First-principles data

Cu2O (Pn-3m), Zn at the Cu position complexed with an O vacancy (Zn_Cu–V_O), charge state -1 by r²SCAN (remark: such values missed their lab check, which had only other elements) => initial-state Cu 2p core-level shift ΔEB with respect to the perfect crystal for the atom at 1.9 Å from the defect centre -0.39 eV, initial-state Cu 2p core-level shift ΔEB with respect to the perfect crystal for the atom at 2.0 Å from the defect centre -0.41 eV, initial-state Cu 2p core-level shift ΔEB with respect to the perfect crystal for the atom at 2.2 Å from the defect centre -0.53 eV, initial-state Cu 2p core-level binding energy shift relative to the pristine crystal, averaged over 2 atoms at 3.1 Å from the defect center (lower value of 2 inequivalent site types at that distance) -0.44 eV, initial-state ΔEB(Cu 2p) w.r.t. perfect crystal (one atom at r = 3.1 Å from defect center, higher-valued of 2 site types at this r) -0.31 eV, initial-state Cu 2p core-level shift ΔEB with respect to the perfect crystal for the atom at 3.2 Å from the defect centre -0.27 eV